Calculations on Y₂B₃C [Imm2, #44] with DFT-PBEsol yield a formation enthalpy of -0.55 eV per atom.

Calculations on HfCu₃S₄ [P4̄3m, #215] with DFT-HSE06 yield a formation enthalpy of -0.67 eV per atom.

Calculations on La₂YTl₃Se₆ [C2/m, #12] with MS-B86bl (remark: doubtful: it includes the strain energy of another functional's geometry) yield a formation enthalpy of -1.43 eV per atom.

With RPA@r²SCAN, we obtain for TaPd2 [I4/mmm] a formation enthalpy of -0.49 eV per atom.